Computed values

freestanding HfO₂ membrane with (010) faces and 6 cation layers, derived from the monoclinic P21/c polymorph, with 2 HF taken up on each face per 26 Å² cell by r2SCAN+rVV10 (remark: not checked against measurements) → ⟨M–OH⟩ bond length for surface OH shared by 2 metal centers 2.10 angstrom, average Bader charge per surface OH group with 2 cation neighbors -0.63 e